With PBEsol+SOC, we obtain for Ni2Mn (P-3m1, #164) (remark: not the ground state) an electronic DOS in a window of about ±0.2 eV centered on the Fermi energy of 1.422 states/eV per atom, a largest atomic spin magnetic moment of 2.636 μB and a magnitude of the largest atomic orbital magnetic moment of 0.009 μB.
With optB88-vdW+SOC, we obtain for Sc3PtAu2 (P4/mmm, #123) (remark: doubtful) an electronic DOS in a window of about ±0.2 eV centered on the Fermi energy of 0.735 states/eV per atom.
Calculations on Ti2V2C3 (R3m, #160) with HSE06 hybrid DFT yield an electronic DOS in a window of about ±0.2 eV centered on the Fermi energy of 0.161 states/eV per atom.
Calculations on MnFe3Ga4 (P4/mmm) (on the lattice of MnFe3Al4) with DFT-LDA yield an electronic DOS in a window of about ±0.2 eV centered on the Fermi energy of 0.973 states/eV per atom, a degree of spin polarisation around EF of -58.52 %, a largest atomic spin magnetic moment of 1.998 μB, a magneto-crystalline anisotropy energy per atom (positive values indicate an easy axis) of 0.039 meV atom⁻¹, an E_MCA/V (easy axis positive) of 0.546 MJ/m³ and an atomic orbital magnetic moment (most magnetic element) of 0.044 μB.
Calculations on CrOF2 (P4/mmm, #123) with DFT (PBEsol) (remark: not the ground state) yield an electronic DOS in a window of about ±0.2 eV centered on the Fermi energy of 0.227 states/eV per atom, an average Fermi velocity of 4.721 10⁵ m/s, a degree of spin polarisation around EF of 85.23 %, a G_Hill of 79.00 GPa, a VRH-averaged elastic modulus E of 201.1 GPa and an elastic stiffness coefficient c11 of 325.0 GPa.
With DFT-LDA, we obtain for WTi2O6 (P-31m) an electronic DOS in a window of about ±0.2 eV centered on the Fermi energy of 0.849 states/eV per atom, a degree of spin polarisation around EF of 3.46 % and a largest atomic spin magnetic moment of 0.159 μB.
With PBEsol+SOC, we obtain for V6NiBi2 (P-62m, #189) (fixed Ti6NiBi2 cell) an electronic DOS in a window of about ±0.2 eV centered on the Fermi energy of 1.389 states/eV per atom, a largest atomic spin magnetic moment of 0.080 μB and a magnitude of the largest atomic orbital magnetic moment of 0.004 μB.
With BEEF-vdW, we obtain for rutile vanadium(IV) oxide (P4_2/mnm, #136) (under +3% shear between [001] and [100]) an electronic DOS in a window of about ±0.2 eV centered on the Fermi energy of 0.540 states/eV per atom, a degree of spin polarisation around EF of 99.51 %, a largest atomic spin magnetic moment of 1.074 μB, a ΔE vs. the undeformed cell of 3.490 meV atom⁻¹ and a shear stress of 3.679 GPa.
Calculations on Y2ScIrGa3Sn2 (Amm2) with DFT-LDA yield an electronic DOS in a window of about ±0.2 eV centered on the Fermi energy of 0.319 states/eV per atom.
With DFT (PBEsol), we obtain for In4Se3S2 (C2/m) an electronic DOS in a window of about ±0.2 eV centered on the Fermi energy of 0.245 states/eV per atom.
With HSE06 hybrid DFT, we obtain for MnP-type nickel monosilicide (under +6.75% shear between [001] and [010]) an electronic DOS in a window of about ±0.2 eV centered on the Fermi energy of 0.204 states/eV per atom.
Calculations on La2HfSn2 (Immm, #71) with OFR2 yield an electronic DOS in a window of about ±0.2 eV centered on the Fermi energy of 0.824 states/eV per atom.
With DFT (PBEsol), we obtain for ScPt2Au (P4/mmm) an electronic DOS in a window of about ±0.2 eV centered on the Fermi energy of 0.099 states/eV per atom.
Calculations on Mn2IrCo2PdGa2 (P-4m2) (+2.4% biaxial strain in the (001) plane) with BEEF-vdW yield an electronic DOS in a window of about ±0.2 eV centered on the Fermi energy of 0.357 states/eV per atom, a degree of spin polarisation around EF of 57.64 % and a largest atomic spin magnetic moment of 3.337 μB.
Calculations on FeNiAl2 (P4/mmm, #123) with LDA+SOC yield an electronic DOS in a window of about ±0.2 eV centered on the Fermi energy of 0.546 states/eV per atom.
Calculations on SnSiC2 (Pmm2, #25) with DFT (PBEsol) yield an electronic DOS in a window of about ±0.2 eV centered on the Fermi energy of 0.335 states/eV per atom and an average Fermi velocity of 6.742 10⁵ m/s.